DFT results

The (201) surface of InSn3Sb (C2/m, No. 12) was studied in r²SCAN+rVV10, where its work function equals 4.50 eV.

Within DFT-r2SCAN, the (110) surface of YTi4Mn2 (I4/mmm, No. 139) is found to have a work function of 3.76 eV.